Within r2SCAN + Boltzmann transport with electron-phonon scattering, face-centered cubic potassium metal (remark: this method missed its lab check on Hall coefficients for a constant mean free path) is found to have an ordinary low-field Hall coefficient RH at 295 K (negative for electrons) of -4.80 ×10⁻¹⁰ m³/C and a phonon-limited Hall mobility μH at 295 K of 150 cm² V⁻¹ s⁻¹.

Within LAK + Boltzmann transport with a constant mean free path, Heusler GaNi2Sc (r2SCAN structure) (remark: the same calculation in r2SCAN missed its lab check) is found to have an ordinary low-field Hall coefficient RH at 295 K (negative for electrons) of 1.22 ×10⁻¹⁰ m³/C.

Within r2SCAN + spin-orbit coupling + Boltzmann transport with a constant mean free path, tetragonal Tl2Hg2Ba in P42/mnm, No. 136 (r2SCAN structure) (remark: the same calculation in r2SCAN missed its lab check; the mean Hall coefficient's sign depends on the scattering that is assumed) is found to have an ordinary RH (B ∥ a, B → 0, 295 K) of -7.07 ×10⁻¹⁰ m³/C, a low-field ordinary Hall coeff. (295 K, B ∥ c, n-type negative) of 11.7 ×10⁻¹⁰ m³/C and a directional mean of the ordinary Hall coefficient for ωcτ ≪ 1 at 295 K (RH < 0 for electrons) of -0.810 ×10⁻¹⁰ m³/C.

hexagonal SnNiSc in P-62m, No. 189 (r2SCAN structure) was studied in PBEsol + Boltzmann transport with a constant mean free path (remark: the same calculation in r2SCAN missed its lab check; so anisotropic that a polycrystal's value can lie far from the mean), where its ordinary RH (B ∥ a, B → 0, 295 K) equals 1.72 ×10⁻¹⁰ m³/C, its low-field ordinary Hall coeff. (295 K, B ∥ c, n-type negative) equals 43.7 ×10⁻¹⁰ m³/C and its directional mean of the ordinary Hall coefficient for ωcτ ≪ 1 at 295 K (RH < 0 for electrons) equals 15.7 ×10⁻¹⁰ m³/C.

Within HSE06 + Boltzmann transport with a constant relaxation time, 1T-tantalum carbosulfide (r2SCAN structure) (remark: the same calculation in r2SCAN missed its lab check on Hall coefficients for a constant mean free path; without dispersion, so weakly bound layers or chains may lie too far apart; the mean Hall coefficient's sign depends on the scattering that is assumed; so anisotropic that a polycrystal's value can lie far from the mean; numerically unsure, as it hardly conducts in one direction) is found to have an ordinary RH (B ∥ a, B → 0, 295 K) of 2.94 ×10⁻¹⁰ m³/C, a low-field ordinary Hall coeff. (295 K, B ∥ c, n-type negative) of -1.20 ×10⁻¹⁰ m³/C and a directional mean of the ordinary Hall coefficient for ωcτ ≪ 1 at 295 K (RH < 0 for electrons) of 1.56 ×10⁻¹⁰ m³/C.

orthorhombic In2PtBa in Cmcm, No. 63 (r2SCAN structure, axes a < c < b) was studied in HSE06 + Boltzmann transport with a constant relaxation time (remark: the same calculation in r2SCAN missed its lab check on Hall coefficients for a constant mean free path; the mean Hall coefficient's sign depends on the scattering that is assumed), where its ordinary RH (B ∥ a, B → 0, 295 K) equals -2.38 ×10⁻¹⁰ m³/C, its normal Hall coefficient at 295 K (low field along b, negative for n-type conduction) equals 4.94 ×10⁻¹⁰ m³/C, its low-field ordinary Hall coeff. (295 K, B ∥ c, n-type negative) equals 1.45 ×10⁻¹⁰ m³/C and its directional mean of the ordinary Hall coefficient for ωcτ ≪ 1 at 295 K (RH < 0 for electrons) equals 1.33 ×10⁻¹⁰ m³/C.

orthorhombic RhTiSi in Pnma, No. 62 (r2SCAN structure, axes b < a < c) was studied in HSE06 + Boltzmann transport with a constant mean free path (remark: the same calculation in r2SCAN missed its lab check; a component's sign depends on the scattering that is assumed), where its ordinary RH (B ∥ a, B → 0, 295 K) equals -1.41 ×10⁻¹⁰ m³/C, its normal Hall coefficient at 295 K (low field along b, negative for n-type conduction) equals 2.35 ×10⁻¹⁰ m³/C, its low-field ordinary Hall coeff. (295 K, B ∥ c, n-type negative) equals 0.646 ×10⁻¹⁰ m³/C and its directional mean of the ordinary Hall coefficient for ωcτ ≪ 1 at 295 K (RH < 0 for electrons) equals 0.531 ×10⁻¹⁰ m³/C.

orthorhombic Al4CoLa in Pmma, No. 51 (r2SCAN structure, axes b < c < a) was studied in PBEsol + Boltzmann transport with a constant relaxation time (remark: the same calculation in r2SCAN missed its lab check on Hall coefficients for a constant mean free path; a component's sign depends on the scattering that is assumed), where its ordinary RH (B ∥ a, B → 0, 295 K) equals 27.3 ×10⁻¹⁰ m³/C, its normal Hall coefficient at 295 K (low field along b, negative for n-type conduction) equals 21.3 ×10⁻¹⁰ m³/C, its low-field ordinary Hall coeff. (295 K, B ∥ c, n-type negative) equals 40.2 ×10⁻¹⁰ m³/C and its directional mean of the ordinary Hall coefficient for ωcτ ≪ 1 at 295 K (RH < 0 for electrons) equals 29.6 ×10⁻¹⁰ m³/C.

Within r2SCAN + spin-orbit coupling + Boltzmann transport with a constant mean free path, orthorhombic lanthanum ditelluride in Pma2, No. 28 (r2SCAN structure, axes b < a < c) (remark: the same calculation in r2SCAN missed its lab check; without dispersion, so weakly bound layers or chains may lie too far apart; its Fermi surface is small, so slight doping could change this greatly; so anisotropic that a polycrystal's value can lie far from the mean) is found to have an ordinary RH (B ∥ a, B → 0, 295 K) of -807 ×10⁻¹⁰ m³/C, a normal Hall coefficient at 295 K (low field along b, negative for n-type conduction) of -466 ×10⁻¹⁰ m³/C, a low-field ordinary Hall coeff. (295 K, B ∥ c, n-type negative) of 335 ×10⁻¹⁰ m³/C and a directional mean of the ordinary Hall coefficient for ωcτ ≪ 1 at 295 K (RH < 0 for electrons) of -313 ×10⁻¹⁰ m³/C.

Within PBEsol + Boltzmann transport with a constant relaxation time, SrTl in Pm-3m (r2SCAN structure) (remark: the same calculation in r2SCAN missed its lab check on Hall coefficients for a constant mean free path) is found to have an ordinary low-field Hall coefficient RH at 295 K (negative for electrons) of 0.274 ×10⁻¹⁰ m³/C.

Within RPBE + Boltzmann transport with electron-phonon scattering, CsCl-type GaIr in Pm-3m, No. 221 (remark: the same calculation in r2SCAN missed its lab check on Hall coefficients for a constant mean free path) is found to have an ordinary low-field Hall coefficient RH at 295 K (negative for electrons) of 2.29 ×10⁻¹⁰ m³/C and a phonon-limited Hall mobility μH at 295 K of 18 cm² V⁻¹ s⁻¹.

B2 MgLa was studied in r2SCAN + Boltzmann transport with electron-phonon scattering (remark: this method missed its lab check on Hall coefficients for a constant mean free path; the phonons aren't converged), where its ordinary low-field Hall coefficient RH at 295 K (negative for electrons) equals -1.70 ×10⁻¹⁰ m³/C and its phonon-limited Hall mobility μH at 295 K equals 2.8 cm² V⁻¹ s⁻¹.